DFT results

1. monoclinic calcium gallium arsenide (Ca₃Ga₂As₄) (No. 15): DFT-HSE06 theoretical smallest direct gap 1.358 eV, hole mass (harmonic mean over directions) 0.227 m_e
2. tetragonal strontium tin telluride (Sr₄SnTe₅) (No. 139), uniaxial [001] strain of -0.75%: GW (G₀W₀@PBE) theoretical smallest direct gap 1.227 eV
3. vacancy-ordered double perovskite Rb2TeBr6 (Fm-3m): HSE06@PBE theoretical smallest direct gap 2.875 eV
4. orthorhombic potassium platinum sulfide (K₂PtS₂) (No. 36): evGW0@PBEsol theoretical smallest direct gap 3.243 eV
5. TiSiO4 (C2221), on the lattice of SnSiO4: DFT-HSE06 theoretical smallest direct gap 6.287 eV
6. rhombohedral AgH₃N₃C₃O₃Cl (No. 160): DFT-PBEsol theoretical smallest direct gap 4.008 eV
7. cubic intermetallic MgTiRhAl (No. 216): GLLB-SC theoretical smallest direct gap 1.783 eV
8. wurtzite MgTe (No. 186), (0001)-plane biaxial strain: +3%: B1WC theoretical smallest direct gap 2.993 eV, energy relative to the unstrained cell 11.33 meV/atom, mean in-plane stress, positive in tension 1.725 GPa [experiment: unstrained MgTe (β, wurtzite, P63mc): band gap 3.49 eV (direct)]
9. monoclinic CaNa₂SSnTe₃ (No. 8), (100)-plane biaxial strain: +1%: TASK theoretical smallest direct gap 2.095 eV
10. Cs2Al2P2S (C2/m): PBEsol+D3(BJ) theoretical smallest direct gap 1.886 eV
11. 4H-SZn, external pressure of 2.5 GPa: HSE12s theoretical smallest direct gap 3.749 eV [experiment: SZn (4H, P63mc) at ambient pressure: band gap 3.85 eV]
12. tetragonal ordered RbCl₀.₅Br₀.₅ (No. 123), lattice fixed to that of Cs₂ClBr: DFT-HSE06 theoretical smallest direct gap 5.279 eV
13. rhombohedral As₅BGa₄ (No. 160): PBE0 theoretical smallest direct gap 1.302 eV
14. CaWO4 (I41/a), +1.5% biaxial strain in the (001) plane, other dimensions held: RS-DDH theoretical smallest direct gap 6.755 eV
15. LiTlCl2 (Cmcm): r2SCAN+rVV10+SOC theoretical smallest direct gap 3.784 eV
16. rhombohedral LiNO₃ (No. 155): DSH theoretical smallest direct gap 8.029 eV